Compound & Space group & Case & Theory & Volume per atom [Å^3/atom] \\
\hline
niobium phosphide & I41md & +0.5% (001) biaxial strain & r²SCAN & 16.1 \\
TaNb3As2Bi2 & Pmm2 & - & LDA & 19.6 \\